Calculated properties

PET-OMAD-S (machine-learned potential) run on Cu2InAlO4 in C2/m finished: bulk modulus = 152 GPa
PBEsol run on titanium orthosilicate in Cmmm finished: bulk modulus = 257 GPa
PET-OMat-S (machine-learned potential) run on TiWInC in P63mc finished: bulk modulus = 154 GPa
PBEsol run on Sc2Ru3Ir in R-3m finished: bulk modulus = 216 GPa
rigid-ion Morse (force field) run on Ca2SiGeO6 in Fm-3m finished: bulk modulus = 224 GPa
PET-OMat-S (machine-learned potential) run on Zn2GaNO2 in Cmc21 finished: bulk modulus = 135 GPa
PET-OMAD-S (machine-learned potential) run on AlB4P4Sb in Imm2 finished: bulk modulus = 129 GPa
PBEsol run on TaWGe2Si2 in C2/m finished: bulk modulus = 194 GPa
HSE03 run on RuCoNiAl3 in P4mm finished: bulk modulus = 192 GPa
PBEsol run on MgCd2ZnSe4 in P-42m finished: bulk modulus = 54 GPa
PBEsol run on Mo4RuAlN2 in P-6m2 finished: bulk modulus = 278 GPa
PET-OMat-S (machine-learned potential) run on MgCd3SeTe3 in R3m finished: bulk modulus = 36 GPa
PBEsol run on YTaN2O in Ima2 finished: bulk modulus = 225 GPa
SevenNet-l3i5 (machine-learned potential) run on Hf3CO2 in I4/mmm finished: bulk modulus = 264 GPa
HSE06 run on Sr2Si3Al in P-6m2 finished: bulk modulus = 52 GPa
PET-OMat-S (machine-learned potential) run on Mn2IrIn in F-43m (remark: not the ground state) finished: bulk modulus = 186 GPa
PET-OMAD-S (machine-learned potential) run on BaIn2P2 in R-3m finished: bulk modulus = 50 GPa
SevenNet-0 (machine-learned potential) run on Zr4MgSiC2 in P-6m2 finished: bulk modulus = 102 GPa
HSE06 run on Sc2HfRh2 in P-3m1 finished: bulk modulus = 121 GPa
PBEsol run on TiNb4 in R-3m finished: bulk modulus = 167 GPa
PET-OMAD-S (machine-learned potential) run on InGa3Al2P6 in Cm finished: bulk modulus = 77 GPa
MACE-MPA-0 (machine-learned potential) run on LiMgRhH6 in F-43m finished: bulk modulus = 56 GPa
PBEsol run on KNaYScTe4 in P2/m finished: bulk modulus = 32 GPa
PET-OMAD-S (machine-learned potential) run on Au4SnSiBi4 in Pm finished: bulk modulus = 60 GPa